Calculated properties

Task: estimate the r²SCAN+D3(BJ) result for a 2D sheet of Sn4PtS10 in C2/m (layer number N = 1).
Answer: cleaving energy 0.30 J m⁻²

Task: estimate the r²SCAN+D3(BJ) result for a 2D sheet of SnSSe in C2/m (layer count 2).
Answer: cleaving energy 0.30 J m⁻²

Task: estimate the HSE06+D3 result for a 2D sheet of BiSBr in P21/m (layer count 2).
Answer: cleaving energy 0.18 J m⁻²

Task: estimate the rVV10 result for a 2D sheet of YBiO2I2 in P4mm (layer count 3).
Answer: cleaving energy 0.35 J m⁻²

Task: estimate the r²SCAN+D3(BJ) result for a sheet of TiSn4S9Se in Cm (2 layers).
Answer: cleaving energy 0.32 J m⁻²

Q: What does optB88-vdW give for a 2D sheet of LaTe2S in Cmcm (layer count 2) (remark: doubtful)?
A: The cleaving energy is 0.58 J m⁻².

Q: What does PET-OMat-S+D3(BJ) (machine-learned potential) give for a sheet of InSiTe3 in P-31m (2 layers)?
A: The cleaving energy is 0.33 J m⁻².

Q: What does r²SCAN+D3(BJ) give for a 2D sheet of NbWS4 in Cm (layer number N = 1)?
A: The cleaving energy is 0.48 J m⁻².

Task: estimate the rVV10 result for a 2D sheet of TeSe2 in C2/m (layer count 3).
Answer: cleaving energy 0.52 J m⁻²

Q: What does r²SCAN+rVV10 give for a sheet of Nb2CSe2 in R-3m (3 layers) (remark: doubtful)?
A: The cleaving energy is 0.46 J m⁻².

Q: What does r²SCAN+rVV10 give for a 2D sheet of CoSe in R-3m (layer number N = 1)?
A: The cleaving energy is 0.38 J m⁻².

Task: estimate the rVV10 result for a 2D sheet of TaSn3SSe7 in Pm (layer number N = 1).
Answer: cleaving energy 0.37 J m⁻²